reaction Ru(dmbd)(CO)3* + O* → Ru(dmbd)(CO)2* + CO2* on Ru(0001) precovered with 5.0 O per nm², 1.59 nm² cell, dmbd: 2,3-dimethylbutadiene; RPBE//rev-vdW-DF2 (remark: only an estimate, as no saddle converged); activation barrier from the separately adsorbed reactants: 1.79 eV
step in which adsorbed CH3C(CH2)CH3 and adsorbed O react to give adsorbed CH3C(CH2)CH2 and adsorbed OH on Mo(111); r2SCAN+rVV10//rev-vdW-DF2 (remark: the same calculation in rev-vdW-DF2 missed its lab check); activation barrier from the separately adsorbed reactants: 0.76 eV
step in which adsorbed CCHCH2CHCCHCH2CO and adsorbed O react to give adsorbed CCHCH2CHCCCH2CO and adsorbed OH on Ir(111); rev-vdW-DF2 (remark: this method missed its lab check; the barrier may be too low, as DFT didn't follow the whole path); activation barrier from the separately adsorbed reactants: 1.37 eV